Simulation summary

HSE06 gives extra O atom at an interstitial site near the amorphous HfO2/amorphous InGaZnO4 interface (0.8 Å into the amorphous InGaZnO4 from interface 2, bonded to 1 Hf + 1 In + 1 O at charge +1, bonded to 1 Ga + 2 Hf at charge -2) (remark: one site in one model; the defect moves or rebonds away from this site; its depth differs with its charge; this method missed its lab check) an isotropic O-17 hyperfine coupling constant of the atom with the largest spin density, charge state -1 of -52.6 MHz.
HSE06 gives O interstitial near the o-HfO2(100)/a-SiO2 interface (0.5 Å into the amorphous SiO2 from interface 1, bonded to 1 Hf + 1 O at charge +1, bonded to 1 Hf + 1 Si at charge -2) (remark: one site in one model; this method missed its lab check) an isotropic O-17 hyperfine coupling constant of the atom with the largest spin density, charge state -1 of -42.9 MHz.